DFT results

With RPBE//r2SCAN+rVV10, we obtain for the reaction Hf* + 4 F* + 3 HBr(g) → Hf vacancy + HfFBr3(g) + 3 HF(g) at a top Hf atom (originally bonded to 6 F) on HfF4(100) (1.52 nm² surface cell) (remark: r2SCAN+rVV10 missed its lab check on which materials etch) an overall reaction energy per removed atom of 1.49 eV. With HSE06-D3(BJ)//r2SCAN+rVV10, we obtain for the etch reaction AlF3(s) + 2 NH3(g) → AlF(NH2)2(g) + 2 HF(g) of bulk AlF3 crystal (R-3c) (remark: only r2SCAN+rVV10 has a lab check's verdict) an overall reaction energy per removed atom of 4.90 eV. With ωB97M-V//r2SCAN+rVV10, we obtain for the reaction In* + 3 HCl(g) + NH3(g) → In vacancy holding 3 H + InCl3(NH3)(g) at a top In atom (originally bonded to 5 O) on bare bixbyite In2O3(111) (1.78 nm² cell) (remark: not checked against measurements; the last uptake includes an O atom's return to its site) an overall reaction energy per removed atom of -2.65 eV. With RPBE//r2SCAN+rVV10, we obtain for the reaction In* + 3 F* + 3 HI(g) → In vacancy + InI3(g) + 3 HF(g) at a top In atom (originally bonded to 6 F) on InF3(01-12) (1.17 nm² surface cell) (remark: r2SCAN+rVV10 missed its lab check on which materials etch) an overall reaction energy per removed atom of 0.66 eV. Calculations on the reaction Co* + 2 Cl* + HI(g) → Co vacancy + CoClI(g) + HCl(g) at a top Co atom (originally bonded to 5 Cl) on CoCl2(10-14) (1.49 nm² surface cell) with HSE06-D3(BJ)//r2SCAN+rVV10 (remark: r2SCAN+rVV10 missed its lab check on which materials etch) yield an overall reaction energy per removed atom of 2.83 eV. Calculations on the reaction Sc* + 3 F* + 3 H(Me2amd)(g) → Sc vacancy + Sc(Me2amd)3(g) + 3 HF(g) (Me2amd = N,N'-dimethylacetamidinate) at a top Sc atom (originally bonded to 5 F) on ScF3(100) at its fivefold site (1.62 nm² cell) with RPBE//r2SCAN+rVV10 (remark: r2SCAN+rVV10 missed its lab check on which materials etch; the vacancy's form may be peculiar to r2SCAN+rVV10) yield an overall reaction energy per removed atom of 6.46 eV. Calculations on the reaction Ca* + 2 F* + CH4(g) → Ca vacancy + CaF(CH3)(g) + HF(g) at a top Ca atom (originally bonded to 7 F) on CaF2(111) (1.52 nm² cell) with rev-vdW-DF2//r2SCAN+rVV10 (remark: r2SCAN+rVV10 missed its lab check on which materials etch) yield an overall reaction energy per removed atom of 8.62 eV. Calculations on the reaction Zn* + 2 F* + 2 Hdmae(g) → Zn vacancy + Zn(dmae)2(g) + 2 HF(g) (dmae = 2-dimethylaminoethoxide) at a top Zn atom (originally bonded to 4 F and 1 O) on fluorinated wurtzite ZnO(10-10) with 11.9 F/nm² (1.34 nm² surface cell) with RPBE//r2SCAN+rVV10 (remark: r2SCAN+rVV10 missed its lab check on which materials etch; the surface is metastable, as it has a lower form) yield an overall reaction energy per removed atom of 1.74 eV. With r2SCAN+rVV10, we obtain for the reaction Sn* + 4 F* + 4 SiCl4(g) → Sn vacancy + SnCl4(g) + 4 SiFCl3(g) at a top Sn atom (originally bonded to 6 F) on SnF4(001) (1.65 nm² cell) (remark: this method missed its lab check on which materials etch) an overall reaction energy per removed atom of 0.93 eV. With rev-vdW-DF2//r2SCAN+rVV10, we obtain for the etch reaction Cu(s) + 2 HCOOH(g) → Cu(HCOO)2(g) + H2(g) of solid Cu (Fm-3m) (remark: only r2SCAN+rVV10 has a lab check's verdict) an overall reaction energy per removed atom of 1.78 eV. Calculations on the reaction Zr* + 4 F* + 4 HNMe2(g) → Zr vacancy + Zr(NMe2)4(g) + 4 HF(g) at a top Zr atom (originally bonded to already come out onto the surface, 6.4 Å from its site, and has 6 F) on fluorinated monoclinic ZrO2(-111) surface at a F coverage of 18.0 nm⁻² (rebuilt surface structure, A_cell = 1.33 nm²) with ωB97M-V//r2SCAN+rVV10 (remark: r2SCAN+rVV10 missed its lab check on which materials etch; the surface has many rebuilt forms, and lower ones may exist; the surface is metastable, as it has a lower form) yield an overall reaction energy per removed atom of 7.46 eV. Calculations on the reaction Hf* + 4 F* + SiBr4(g) → Hf vacancy + HfF3Br(g) + SiFBr3(g) at a top Hf atom (originally bonded to 6 F) on non-crystalline HfF4 (1.39 nm² surface cell) with rev-vdW-DF2//r2SCAN+rVV10 (remark: r2SCAN+rVV10 missed its lab check on which materials etch; one site of one small amorphous model) yield an overall reaction energy per removed atom of 1.96 eV. With HSE06-D3(BJ)//r2SCAN+rVV10, we obtain for the reaction Sr* + 2 F* + Zn(C2H5)2(g) → Sr vacancy + SrF(C2H5)(g) + ZnF(C2H5)(g) at a top Sr atom (originally bonded to 7 F) on SrF2(111) (1.29 nm² surface cell) (remark: r2SCAN+rVV10 missed its lab check on which materials etch) an overall reaction energy per removed atom of 8.25 eV. With HSE06-D3(BJ)//r2SCAN+rVV10, we obtain for the reaction La* + 3 F* + 2 HBr(g) → La vacancy + LaFBr2(g) + 2 HF(g) at a top La atom (originally bonded to 9 F) on LaF3(0001) (1.33 nm² surface cell) (remark: r2SCAN+rVV10 missed its lab check on which materials etch) an overall reaction energy per removed atom of 5.63 eV. With HSE06-D3(BJ)//r2SCAN+rVV10, we obtain for the etch reaction GaF3(s) + 2 HCOOH(g) → GaF(HCOO)2(g) + 2 HF(g) of bulk GaF3 crystal (R-3c) (remark: only r2SCAN+rVV10 has a lab check's verdict) an overall reaction energy per removed atom of 2.00 eV. With ωB97M-V//r2SCAN+rVV10, we obtain for the etch reaction CaO(s) + 2 H(Me2amd)(g) → Ca(Me2amd)2(g) + H2O(g) (Me2amd = N,N'-dimethylacetamidinate) of bulk CaO (Fm-3m) (remark: only r2SCAN+rVV10 has a lab check's verdict) an overall reaction energy per removed atom of 2.08 eV. Calculations on the reaction Al* + 3 F* + CH4(g) → Al vacancy + AlF2(CH3)(g) + HF(g) at a top Al atom (originally bonded to 4 F and 2 O) on non-crystalline AlOF (rebuilt surface structure, A_cell = 1.39 nm²) with ωB97M-V//r2SCAN+rVV10 (remark: r2SCAN+rVV10 missed its lab check on which materials etch; one site of one small amorphous model) yield an overall reaction energy per removed atom of 7.09 eV. Calculations on the reaction Sn* + 4 F* + 2 H2(g) → Sn vacancy + SnH2F2(g) + 2 HF(g) at a top Sn atom (originally bonded to 5 O and 1 F) on fluorinated rutile SnO2(110), with 9.3 F per nm² (1.29 nm² cell) with rev-vdW-DF2//r2SCAN+rVV10 (remark: r2SCAN+rVV10 missed its lab check on which materials etch; sensitive to the slab's thickness) yield an overall reaction energy per removed atom of 5.13 eV. Calculations on the reaction Zr* + 4 F* + pyridine(g) → Zr vacancy + ZrF4(py)(g) (py = pyridine) at a top Zr atom (originally bonded to 6 F) on β-ZrF4(100) (1.54 nm² cell) with r2SCAN+rVV10 (remark: not checked against measurements) yield an overall reaction energy per removed atom of 2.32 eV. Calculations on the etch reaction MgCl2(s) + CF3COOH(g) → MgCl(CF3COO)(g) + HCl(g) of bulk MgCl2 crystal (R-3m) with HSE06-D3(BJ)//r2SCAN+rVV10 (remark: only r2SCAN+rVV10 has a lab check's verdict) yield an overall reaction energy per removed atom of 2.60 eV. With rev-vdW-DF2//r2SCAN+rVV10, we obtain for the reaction La* + 3 Cl* + TMEDA(g) → La vacancy + LaCl3(TMEDA)(g) (TMEDA = tetramethylethylenediamine) at a top La atom (originally bonded to 8 Cl) on LaCl3(10-10) (1.96 nm² surface cell) (remark: not checked against measurements) an overall reaction energy per removed atom of 2.43 eV. Calculations on the etch reaction CuCl2(s) + 2 HBr(g) → CuBr2(g) + 2 HCl(g) of bulk CuCl2 crystal (C2/m) with HSE06-D3(BJ)//r2SCAN+rVV10 (remark: only r2SCAN+rVV10 has a lab check's verdict) yield an overall reaction energy per removed atom of 1.66 eV. With HSE06-D3(BJ)//r2SCAN+rVV10, we obtain for the reaction Ag* + Cl* + CF3COOH(g) → Ag vacancy + Ag(CF3COO)(g) + HCl(g) at a top Ag atom (originally bonded to 4 Cl) on AgCl(100) (1.81 nm² surface cell) (remark: r2SCAN+rVV10 missed its lab check on which materials etch; the whole slab distorted, so it may not be the real surface) an overall reaction energy per removed atom of 3.42 eV. With rev-vdW-DF2//r2SCAN+rVV10, we obtain for the reaction Mg* + 2 F* + 2 Sn(acac)2(g) → Mg vacancy + Mg(acac)2(g) + 2 SnF(acac)(g) at a top Mg atom (originally bonded to 5 F) on MgF2(110) (1.58 nm² surface cell) (remark: r2SCAN+rVV10 missed its lab check on which materials etch) an overall reaction energy per removed atom of 3.56 eV.